According to r2SCAN+rVV10, trigonal SnAuF3 [P3, No. 143] has a magnetization M of 0.00 Bohr magnetons per atom.
At the DFT-r2SCAN level, trigonal Li3Te2 [P-3m1, No. 164] shows a ΔH_f of -1.05 eV per atom.
At the r2SCAN+rVV10 level, Re(NH3)2O(OH)2·2H2O [C2] shows a largest local moment of 1.08 μ_B and a saturation magnetization of 0.00 T.
According to r2SCAN+DMFT at 600 K with a fixed double counting, paramagnetic, L12 Fe3Ge (double counting: fixed, bands: r2scan, kelvin: 600) has an energy gap from paramagnetic DMFT of 0.0 eV, a largest long-lived local moment along one axis in paramagnetic DMFT of 1.43 μ_B and a maximum instantaneous local moment along a single axis (DMFT) of 2.14 μ_B.
According to r2SCAN+rVV10, monoclinic Si2Sb2Te [P2_1/m, No. 11] has an average volume per atom of 29.5 Å³ per atom.
At the DFT-r2SCAN level, rhombohedral Mo6TiS8 [R-3, No. 148] shows a modulus of rigidity (G) of 36 GPa and an E-modulus of 94 GPa.
According to DFT-PBEsol, ScTi4Mn2 [I4/mmm] (remark: the magnetic order is undecided) has a magnetization M of 0.00 Bohr magnetons per atom.
At the DFT-r2SCAN level, tetragonal molybdenum(III) oxide (Mo2O3) [P4/mbm, No. 127] (spin-unpolarized) shows a ρ_calc of 5.95 g/cm³, a cohesion energy of 5.72 eV per atom and a density of states at the Fermi level of 0.159 per eV per atom.
At the r2SCAN+rVV10 level, monoclinic Ta2BiS7 [C2/m, No. 12] shows an average volume per atom of 20.3 Å³ per atom.
According to DFT-r2SCAN, cubic ZnCo2Si(1 1 0) [Fm-3m, No. 225] has a surface energy per unit area of 1.81 J/m2.
According to r2SCAN+rVV10, Mo5P3 [Pnma] has an average volume per atom of 14.2 Å³ per atom.
According to r2SCAN+rVV10, RhO2 [P-3m1] (remark: the magnetic order is undecided) has a largest local moment of 0.21 μ_B, a saturation magnetization of 0.00 T, a magnitude of the spin polarisation of the Fermi-level density of states of 0.00 % and a ferromagnetic stabilization energy relative to the lowest competing magnetic order of -3.7 meV per magnetic atom.
According to r2SCAN+rVV10, Ga2Te [P-3m1] (no spin) has a ΔH_f of -0.19 eV per atom.
At the DFT-PBEsol level, rhombohedral Mn7Nb4Zr2(01-12) [R-3m, No. 166] (spin-unpolarized) shows a work function of 4.13 eV.
At the DFT-HSE06 level, orthorhombic VAgK2S4 [Fddd, No. 70] shows a calculated E_g of 2.37 eV.
According to DFT-r2SCAN, orthorhombic Al6Sr2O11 [Pnnm, No. 58] has a ρ_calc of 3.79 g/cm³, an energy relative to the most stable decomposition products of -3 meV/atom and a cohesion energy of 6.30 eV per atom.
According to DFT-r2SCAN, rhombohedral Co3Hf(11-20) [R-3m, No. 166] has a surface energy per unit area of 2.40 J/m2.
According to revTPSS, cubic MnVTi2 [Fm-3m, No. 225] has a ΔH_f of -0.05 eV per atom.
According to r2SCAN+rVV10, monoclinic Ti2Mg2Se5 [C2/m, No. 12] has an average volume per atom of 21.0 Å³ per atom.
At the r2SCAN+U level, cubic TiY3O6 [Ia-3, No. 206] (remark: the magnetic order is undecided) shows a magnetization M of 0.10 Bohr magnetons per atom.
At the r2SCAN+rVV10 level, ZnSnWSe5 [P3] shows an average volume per atom of 24.2 Å³ per atom.
According to DFT-r2SCAN, bcc Sn [Im-3m] (no spin) has a ρ_calc of 7.35 g/cm³, a cohesion energy of 3.01 eV per atom and a density of states at the Fermi level of 0.552 per eV per atom. Experimentally, Sn (I41/amd) has a cohesive energy of 3.12 eV per atom (sublimation energy). Experimentally, Sn (white tin, I41/amd) has a density of 7.28 g/cm³ (293 K).
At the r2SCAN+U level, monoclinic WBi3O7 [C2, No. 5] shows a magnetization M of 0.00 Bohr magnetons per atom.
At the r2SCANh level, monoclinic Nb2FeMnLaCa2SrO12 [Cc, No. 9] shows a calculated E_g of 1.70 eV.
At the r2SCAN+rVV10 level, tetragonal GeS4 [I-4c2, No. 120] shows a ΔH_f of -0.15 eV per atom.
At the r2SCAN+rVV10 level, Ag3As2 [P3] shows an average volume per atom of 19.2 Å³ per atom.
At the DFT-r2SCAN level, orthorhombic In2Cu2O5 [Pna2_1, No. 33] shows a ρ_calc of 6.76 g/cm³, an energy relative to the most stable decomposition products of 25 meV/atom and a cohesion energy of 4.32 eV per atom.
According to r2SCAN+U, rhombohedral ScCuO3 [R3c, No. 161] has a ρ_calc of 4.97 g/cm³ and an energy relative to the most stable decomposition products of 130 meV/atom.
At the r2SCAN+U level, triclinic WHfMn2O6 [P1, No. 1] shows an average volume per atom of 12.0 Å³ per atom.
At the DFT-HSE06 level, monoclinic VFeCuO5 [C2/c, No. 15] shows a calculated E_g of 2.88 eV.
At the r2SCAN+U level, monoclinic VPO4·2H2O [P2_1/c, No. 14] shows an average volume per atom of 9.4 Å³ per atom.
At the DFT-r2SCAN level, monoclinic PdCoCrSrP3 [Pc, No. 7] shows a ΔH_f of -0.72 eV per atom.